Simulation summary

Crystal  System  Functional  Remark  Result
gaseous Ti(MeCp)F3⁻  doublet, anion of: trifluoro(methylcyclopentadienyl)titanium  ωB97X-D3(BJ)  -  Hirshfeld charge on the Ti atom 0.39 e; Hirshfeld charge on the methylcyclopentadienyl ligand -0.34 e; least positive Hirshfeld charge on one F atom -0.38 e; most positive Hirshfeld charge on one F atom -0.34 e; Hirshfeld spin population on the Ti atom 0.87; Hirshfeld spin population on the methylcyclopentadienyl ligand 0.05
gaseous TiCl3(StBu)  name: (tert-butanethiolato)trichlorotitanium  ωB97X-D3(BJ)  -  Hirshfeld charge on the Ti atom 0.37 e; least positive Hirshfeld charge on one Cl atom -0.15 e; most positive Hirshfeld charge on one Cl atom -0.12 e; Hirshfeld charge on the tert-butanethiolato ligand 0.03 e
gaseous TiCl(NMe2)2  name: chlorobis(dimethylamido)titanium  ωB97X-D3(BJ)  -  Hirshfeld charge on the Ti atom 0.46 e; Hirshfeld charge on the Cl atom -0.27 e; Hirshfeld charge on each dimethylamido ligand -0.10 e; Hirshfeld spin population on the Ti atom 1.00; Hirshfeld spin population on the Cl atom 0.01; Hirshfeld spin population on each dimethylamido ligand 0.00
gaseous TiCpMe3⁻  doublet, anion of: (cyclopentadienyl)trimethyltitanium  ωB97X-D3(BJ)  -  Hirshfeld charge on the Ti atom 0.32 e; Hirshfeld charge on the cyclopentadienyl ligand -0.30 e; Hirshfeld charge on each methyl ligand -0.35 e; Hirshfeld spin population on the Ti atom 0.87; Hirshfeld spin population on the cyclopentadienyl ligand 0.07; Hirshfeld spin population on each methyl ligand 0.03
gaseous TiCl3(StBu)⁺  doublet, cation of: (tert-butanethiolato)trichlorotitanium  ωB97X-D3(BJ)  the ion is at best metastable  Hirshfeld charge on the Ti atom 0.46 e; Hirshfeld charge on each Cl atom -0.01 e; Hirshfeld charge on the tert-butanethiolato ligand 0.57 e; Hirshfeld spin population on the Ti atom 0.02; Hirshfeld spin population on each Cl atom 0.03; Hirshfeld spin population on the tert-butanethiolato ligand 0.93
gaseous TiCl(NH2)⁻  doublet, anion of: amidochlorotitanium  ωB97X-D3(BJ)  -  Hirshfeld charge on the Ti atom -0.25 e; Hirshfeld charge on the Cl atom -0.41 e; Hirshfeld charge on the amido ligand -0.34 e; Hirshfeld spin population on the Ti atom 1.02; Hirshfeld spin population on the Cl atom 0.00; Hirshfeld spin population on the amido ligand -0.02
gaseous TiCl3(OSiH3)⁻  doublet, anion of: trichloro(siloxo)titanium  ωB97X-D3(BJ)  -  Hirshfeld charge on the Ti atom 0.35 e; least positive Hirshfeld charge on one Cl atom -0.33 e; most positive Hirshfeld charge on one Cl atom -0.32 e; Hirshfeld charge on the siloxo ligand -0.37 e; Hirshfeld spin population on the Ti atom 0.89; lowest Hirshfeld spin population on one Cl atom 0.03
gaseous TiCp(OH)2⁺  singlet, cation of: (cyclopentadienyl)dihydroxotitanium  ωB97X-D3(BJ)  -  Hirshfeld charge on the Ti atom 0.76 e; Hirshfeld charge on the cyclopentadienyl ligand 0.38 e; Hirshfeld charge on each hydroxo ligand -0.07 e
gaseous TiCpBr3  name: tribromo(cyclopentadienyl)titanium  ωB97X-D3(BJ)  -  Hirshfeld charge on the Ti atom 0.29 e; Hirshfeld charge on the cyclopentadienyl ligand 0.17 e; Hirshfeld charge on each Br atom -0.15 e
gaseous TiCpCl3  name: trichloro(cyclopentadienyl)titanium  ωB97X-D3(BJ)  -  Hirshfeld charge on the Ti atom 0.35 e; Hirshfeld charge on the cyclopentadienyl ligand 0.17 e; Hirshfeld charge on each Cl atom -0.17 e
gaseous TiCl2(NMe2)  name: dichloro(dimethylamido)titanium  ωB97X-D3(BJ)  -  Hirshfeld charge on the Ti atom 0.48 e; Hirshfeld charge on each Cl atom -0.22 e; Hirshfeld charge on the dimethylamido ligand -0.04 e; Hirshfeld spin population on the Ti atom 1.00; Hirshfeld spin population on each Cl atom 0.01; Hirshfeld spin population on the dimethylamido ligand -0.02
gaseous TiI2⁺  doublet, cation of: titanium diiodide  ωB97X-D3(BJ)  -  Hirshfeld charge on the Ti atom 0.73 e; Hirshfeld charge on each I atom 0.13 e; Hirshfeld spin population on the Ti atom 1.09; Hirshfeld spin population on each I atom -0.05
gaseous TiF3(NH2)⁻  doublet, anion of: amidotrifluorotitanium  ωB97X-D3(BJ)  -  Hirshfeld charge on the Ti atom 0.42 e; least positive Hirshfeld charge on one F atom -0.38 e; most positive Hirshfeld charge on one F atom -0.37 e; Hirshfeld charge on the amido ligand -0.31 e; Hirshfeld spin population on the Ti atom 0.90; lowest Hirshfeld spin population on one F atom 0.01
gaseous Ti(C5Me5)(OMe)2  name: dimethoxo(pentamethylcyclopentadienyl)titanium  ωB97X-D3(BJ)  -  Hirshfeld charge on the Ti atom 0.42 e; Hirshfeld charge on the pentamethylcyclopentadienyl ligand 0.03 e; Hirshfeld charge on each methoxo ligand -0.22 e; Hirshfeld spin population on the Ti atom 0.92; Hirshfeld spin population on the pentamethylcyclopentadienyl ligand 0.08; Hirshfeld spin population on each methoxo ligand 0
gaseous Ti(vinyl)4⁺  doublet, rearranged, cation of: tetravinyltitanium  ωB97X-D3(BJ)  -  Hirshfeld charge on the Ti atom 0.39 e; Hirshfeld spin population on the Ti atom 0.73
gaseous TiCp(OMe)⁺  doublet, cation of: (cyclopentadienyl)(methoxo)titanium  ωB97X-D3(BJ)  -  Hirshfeld charge on the Ti atom 0.78 e; Hirshfeld charge on the cyclopentadienyl ligand 0.27 e; Hirshfeld charge on the methoxo ligand -0.05 e; Hirshfeld spin population on the Ti atom 0.97; Hirshfeld spin population on the cyclopentadienyl ligand 0.04; Hirshfeld spin population on the methoxo ligand -0.01
gaseous TiClBr3  name: tribromochlorotitanium  ωB97X-D3(BJ)  -  Hirshfeld charge on the Ti atom 0.33 e; Hirshfeld charge on the Cl atom -0.10 e; Hirshfeld charge on each Br atom -0.07 e
gaseous TiFCl2⁺  singlet, cation of: dichlorofluorotitanium  ωB97X-D3(BJ)  -  Hirshfeld charge on the Ti atom 0.96 e; Hirshfeld charge on the F atom -0.11 e; Hirshfeld charge on each Cl atom 0.08 e
gaseous TiCl(OEt)  name: chloro(ethoxo)titanium  ωB97X-D3(BJ)  -  Hirshfeld charge on the Ti atom 0.49 e; Hirshfeld charge on the Cl atom -0.29 e; Hirshfeld charge on the ethoxo ligand -0.20 e; Hirshfeld spin population on the Ti atom 1.96; Hirshfeld spin population on the Cl atom 0.02; Hirshfeld spin population on the ethoxo ligand 0.02
gaseous TiH(NHMe)3  name: hydridotris(methylamido)titanium  ωB97X-D3(BJ)  -  Hirshfeld charge on the Ti atom 0.48 e; Hirshfeld charge on the lone H on the central Ti -0.18 e; Hirshfeld charge on each methylamido ligand -0.10 e
gaseous TiCl3(OEt)  name: trichloro(ethoxo)titanium  ωB97X-D3(BJ)  -  Hirshfeld charge on the Ti atom 0.49 e; Hirshfeld charge on each Cl atom -0.16 e; Hirshfeld charge on the ethoxo ligand -0.02 e
gaseous TiF2Cl2⁺  doublet, cation of: dichlorodifluorotitanium  ωB97X-D3(BJ)  -  Hirshfeld charge on the Ti atom 0.86 e; Hirshfeld charge on each F atom -0.12 e; Hirshfeld charge on each Cl atom 0.19 e; Hirshfeld spin population on the Ti atom -0.02; Hirshfeld spin population on each F atom 0.00; Hirshfeld spin population on each Cl atom 0.51
gaseous Ti(OH)4⁺  doublet, cation of: tetrahydroxotitanium  ωB97X-D3(BJ)  -  Hirshfeld charge on the Ti atom 0.83 e; least positive Hirshfeld charge on one hydroxo ligand -0.05 e; most positive Hirshfeld charge on one hydroxo ligand 0.32 e; Hirshfeld spin population on the Ti atom -0.01; lowest Hirshfeld spin population on one hydroxo ligand 0.00; highest Hirshfeld spin population on one hydroxo ligand 0.94
gaseous Ti(OtBu)2⁻  doublet, anion of: bis(tert-butoxo)titanium  ωB97X-D3(BJ)  -  Hirshfeld charge on the Ti atom -0.12 e; Hirshfeld charge on each tert-butoxo ligand -0.44 e; Hirshfeld spin population on the Ti atom 1.03; Hirshfeld spin population on each tert-butoxo ligand -0.02
gaseous TiH⁻  triplet, anion of: titanium monohydride  ωB97X-D3(BJ)  -  Hirshfeld charge on the Ti atom -0.70 e; Hirshfeld charge on the H atom -0.29 e; Hirshfeld spin population on the Ti atom 2.00; Hirshfeld spin population on the H atom 0.00
gaseous TiMeF  name: fluoro(methyl)titanium  ωB97X-D3(BJ)  -  Hirshfeld charge on the Ti atom 0.53 e; Hirshfeld charge on the methyl ligand -0.23 e; Hirshfeld charge on the F atom -0.30 e; Hirshfeld spin population on the Ti atom 1.97; Hirshfeld spin population on the methyl ligand 0.02; Hirshfeld spin population on the F atom 0.02
gaseous Ti(NMe2)(OH)3⁻  doublet, anion of: (dimethylamido)trihydroxotitanium  ωB97X-D3(BJ)  -  Hirshfeld charge on the Ti atom 0.41 e; Hirshfeld charge on the dimethylamido ligand -0.39 e; least positive Hirshfeld charge on one hydroxo ligand -0.35 e; most positive Hirshfeld charge on one hydroxo ligand -0.34 e; Hirshfeld spin population on the Ti atom 0.89; Hirshfeld spin population on the dimethylamido ligand 0.04
gaseous TiI3⁺  singlet, cation of: titanium triiodide  ωB97X-D3(BJ)  -  Hirshfeld charge on the Ti atom 0.49 e; Hirshfeld charge on each I atom 0.17 e
gaseous TiFCl2⁻  triplet, anion of: dichlorofluorotitanium  ωB97X-D3(BJ)  -  Hirshfeld charge on the Ti atom 0.17 e; Hirshfeld charge on the F atom -0.35 e; Hirshfeld charge on each Cl atom -0.41 e; Hirshfeld spin population on the Ti atom 1.89; Hirshfeld spin population on the F atom 0.01; Hirshfeld spin population on each Cl atom 0.05
gaseous Ti(OMe)3(SMe)  name: (methanethiolato)trimethoxotitanium  ωB97X-D3(BJ)  -  Hirshfeld charge on the Ti atom 0.56 e; least positive Hirshfeld charge on one methoxo ligand -0.14 e; most positive Hirshfeld charge on one methoxo ligand -0.12 e; Hirshfeld charge on the methanethiolato ligand -0.15 e
gaseous TiCl(NH2)3  name: triamidochlorotitanium  ωB97X-D3(BJ)  -  Hirshfeld charge on the Ti atom 0.54 e; Hirshfeld charge on the Cl atom -0.24 e; Hirshfeld charge on each amido ligand -0.10 e
gaseous TiF3Cl  name: chlorotrifluorotitanium  ωB97X-D3(BJ)  -  Hirshfeld charge on the Ti atom 0.74 e; Hirshfeld charge on each F atom -0.20 e; Hirshfeld charge on the Cl atom -0.13 e